Simulation summary

## tetragonal Sn5Ge3O8 in P4mm, P4mm ordering, 17% unlike pairs
r²SCAN+rVV10 results
density: 6.146 g/cm³
mean distance to the nearest neighbour: 2.155 Å
lattice constant a: 3.713 Å
lattice constant c: 18.41 Å

## NaO2Br in C2/c
DFT (PBEsol) results
density: 3.621 g/cm³
mean distance to the nearest neighbour: 1.909 Å
lattice constant a: 6.601 Å
lattice constant b: 6.485 Å
lattice constant c: 6.611 Å
β of the conventional cell: 119.0 °

## monoclinic AlCl3 (aluminum chloride) in C2/c, at 2 gigapascals
rev-vdW-DF2 results
density: 2.479 g/cm³
mean distance to the nearest neighbour: 2.146 Å
mean distance from the Al site to its 4 nearest neighbours: 2.234 Å
lab value: AlCl3 (hexagonal) at ambient pressure: density 2.44 g/cm³ (298 K, fused)

## monoclinic Mo4Te7Se in Cm
r²SCAN+rVV10 results
density: 7.456 g/cm³
mean distance to the nearest neighbour: 2.677 Å
lattice constant a: 28.87 Å
lattice constant b: 3.515 Å
lattice constant c: 6.086 Å
β of the conventional cell: 102.1 °

## AuSbO2 in P63/mmc
r2SCAN meta-GGA results
density: 8.456 g/cm³
mean distance to the nearest neighbour: 2.099 Å
lattice constant a: 3.614 Å
lattice constant c: 12.18 Å
mean distance from the Sb site to its 6 nearest neighbours: 2.323 Å

## Li3Dy in Fm-3m
DFT (PBEsol) results
density: 3.134 g/cm³
mean distance to the nearest neighbour: 3.160 Å
lattice constant a: 7.297 Å
mean distance from the Li site to its 8 nearest neighbours: 3.160 Å

## monoclinic AgCa2Ge2 in C2/m
r2SCAN meta-GGA results
density: 4.825 g/cm³
mean distance to the nearest neighbour: 2.786 Å
lattice constant a: 10.85 Å
lattice constant b: 4.482 Å
lattice constant c: 10.70 Å
β of the conventional cell: 118.2 °

## V4CrRu in P4/mmm
r2SCAN meta-GGA results
density: 7.677 g/cm³
mean distance to the nearest neighbour: 2.547 Å
lattice constant a: 2.942 Å
lattice constant c: 8.916 Å
mean distance from the Cr site to its 8 nearest neighbours: 2.517 Å

## tetragonal La5BaO8 in I-4
r2SCAN meta-GGA results
density: 7.170 g/cm³
mean distance to the nearest neighbour: 2.457 Å
lattice constant a: 7.738 Å
lattice constant c: 7.425 Å
mean distance from the O site to its 9 nearest neighbours: 2.754 Å

## monoclinic SnVTeS2Se in Cm
r²SCAN+rVV10 results
density: 5.118 g/cm³
mean distance to the nearest neighbour: 2.493 Å
lattice constant a: 11.88 Å
lattice constant b: 7.294 Å
lattice constant c: 8.861 Å
β of the conventional cell: 131.9 °

## orthorhombic GaIn3N3Sb in Amm2
r2SCAN meta-GGA results
density: 6.448 g/cm³
mean distance to the nearest neighbour: 2.155 Å
lattice constant a: 3.673 Å
lattice constant b: 7.515 Å
lattice constant c: 10.78 Å
mean distance from the N site to its 4 nearest neighbours: 2.211 Å

## monoclinic TaZn2N3 in C2/m
r2SCAN meta-GGA results
density: 9.367 g/cm³
mean distance to the nearest neighbour: 2.121 Å
lattice constant a: 5.399 Å
lattice constant b: 9.272 Å
lattice constant c: 5.354 Å
β of the conventional cell: 110.6 °

## rhombohedral AgBiS2 (silver bismuth sulfide) in R3m
DFT (PBEsol) results
density: 6.089 g/cm³
mean distance to the nearest neighbour: 2.551 Å
lattice constant a: 4.573 Å
lattice constant c: 17.21 Å
mean distance from the S site to its 4 nearest neighbours: 2.632 Å
lab value: AgBiS2 (phase not stated): density 7.02 g/cm³ (300 K, X-ray density)

## tetragonal Pb4Sb2S in I4/mmm
r2SCAN meta-GGA results
density: 7.685 g/cm³
mean distance to the nearest neighbour: 2.899 Å
lattice constant a: 5.365 Å
lattice constant c: 16.58 Å
mean distance from the Pb site to its 2 nearest neighbours: 2.872 Å

## rhombohedral InF3 (indium fluoride) in R-3c
DFT (PBEsol) results
density: 4.750 g/cm³
mean distance to the nearest neighbour: 2.084 Å
shortest distance from In to its first shell of neighbours: 2.084 Å
longest distance from In to its first shell of neighbours: 2.084 Å
lab value: density 4.39 g/cm³ (hexagonal, 298 K)

## monoclinic HgPbTe2 in C2
DFT (PBEsol) results
density: 9.138 g/cm³
mean distance to the nearest neighbour: 3.055 Å
lattice constant a: 7.641 Å
lattice constant b: 13.13 Å
lattice constant c: 7.655 Å
β of the conventional cell: 109.8 °